DFT results

amorphous InGaZnO4 (cooled at 3 K/ps), O atom (bonded to 2 In and 2 Zn; 3.67 Å from the defect) at an O vacancy holding one H (charge -1; as H on metal; the missing O was bonded to 3 In; nearest metals In at 1.6 Å, In at 2.1 Å, In at 2.2 Å, Ga at 2.9 Å and Ga at 3.5 Å); HSE06 on r2SCAN geometries (remark: such values missed their lab check; a learned potential made the glass; metals trap two of the electrons, and in HSE06 such forms are almost never as stable as charge +1; the sign means little, as η is near 1); ¹⁷O NMR quadrupolar coupling parameter C_Q 1.75 MHz